DFT results

BiCd2BF4 in I-4 / HSE06 / net spin moment 0.00 μ_B/atom
Ba3GaN3H2 in P2_1 / r2SCAN / net spin moment 0.00 μ_B/atom
K8Bi3Ta5O24 in R-3m / HSE06 / net spin moment 0.00 μ_B/atom
SnGeTe2 in Pmc2_1 / r2SCAN+rVV10 / net spin moment 0.00 μ_B/atom
HfNb3S8 in P2/m / vdW-DF-cx / net spin moment 0.00 μ_B/atom
AgBi2I7 in P-1 / r2SCAN+rVV10 / net spin moment 0.00 μ_B/atom
ScMnCo2Si2 in P2_1/m / r2SCAN / net spin moment 0.00 μ_B/atom
magnesium phosphide in P-3m1 / HSE06 / net spin moment 0.00 μ_B/atom
CsIn(TeO3)Br2 in P-1 / HSE06 / net spin moment 0.00 μ_B/atom
NH4In4I5 in P-4 / r2SCAN / net spin moment 0.00 μ_B/atom
CsBaHfNbO6 in F-43m / r2SCAN / net spin moment 0.00 μ_B/atom
LiMgV4N6 in P6322 / r2SCAN / net spin moment 0.00 μ_B/atom
SnTa2O6 in Pc / r2SCAN / net spin moment 0.00 μ_B/atom
Ta4C3SCl in R3m / r2SCAN / net spin moment 0.00 μ_B/atom
Li2BeSi4C8 in Imm2 / r2SCAN / net spin moment 0.00 μ_B/atom
Cu3SeS2 in I-4m2 / r2SCAN / net spin moment 0.00 μ_B/atom